Ag2GeSbS4 [Pmn21, #31], S-site N (N_S) (site 2 of 3), substitution level 1/16
functional: PBEsol
remark: doubtful: the cells may differ in a second way, such as a distortion that only some of them made, so their differences needn't come from the stated change
substitution energy: 1.46 eV

La3Ru [Pnma, #62], Ru-site Co (Co_Ru), substitution level 1/8
functional: HSE06
substitution energy: 1.39 eV

ScInS2 [R-3m], Cd substituting for In, 1 in 7
functional: r²SCAN
remark: doubtful: the cell's symmetry or starting geometry may have kept it from a lower structure
substitution energy: 0.77 eV

Co2HfSi2 [I4/mmm], Bi substituting for Hf, 1 in 5
functional: OFR2
remark: doubtful: it includes the strain energy of another functional's geometry
substitution energy: 4.52 eV

Ti3B4 [C2/m, #12], B-site C (C_B) (3-fold site), substitution level 1/20
functional: MACE-MPA-0 (machine-learned potential)
substitution energy: 1.31 eV

In2SeS [P63mc, #186], In-site Al (Al_In) (site 1 of 4), substitution level 1/24
functional: SevenNet-0 (machine-learned potential)
remark: doubtful: it includes the strain energy of another functional's geometry
substitution energy: -0.47 eV

TiWPt2Si4 [P4/mmm], V substituting for Ti, 1 in 4
functional: PET-OMat-S (machine-learned potential)
substitution energy: 0.68 eV

Pd2Ge [P31m], Bi substituting for Pd (11-fold site), 1 in 18
functional: HSE06
substitution energy: 2.31 eV

MgC2 [P42/mnm], Ag substituting for Mg, 1 in 16
functional: BLYP
remark: doubtful: it includes the strain energy of another functional's geometry
substitution energy: 4.02 eV

LaGa3 [P63/mmc, #194], Ga-site Pb (Pb_Ga), substitution level 1/18
functional: PBEsol
substitution energy: 0.71 eV

NaRhSe2 [R-3m, #166], Rh-site Ni (Ni_Rh), substitution level 1/7
functional: PET-OMat-S (machine-learned potential)
substitution energy: 0.65 eV

Mg2TiIr5B2 [P4/mbm, #127], B-site C (C_B), substitution level 1/8
functional: r2SCAN+SOC
remark: doubtful: it includes the strain energy of another functional's geometry
substitution energy: 2.33 eV

stannite Cu2HgGeS4, Cu-site Bi (Bi_Cu), substitution level 1/8
functional: r²SCAN
remark: doubtful
substitution energy: 3.25 eV

ZrNbAlC [P63mc], Ga substituting for Al, 1 in 8
functional: r²SCAN
substitution energy: -0.15 eV

Ge2Bi2Te5 [R3m, #160], Bi-site Sb (Sb_Bi) (site 2 of 2), substitution level 1/8
functional: optPBE-vdW
substitution energy: 0.22 eV

Sr2AlNbO6 [I4/m, #87], O-site As (As_O) (site 1 of 2), substitution level 1/24
functional: HSE06
remark: doubtful: it includes the strain energy of another functional's geometry
substitution energy: 9.37 eV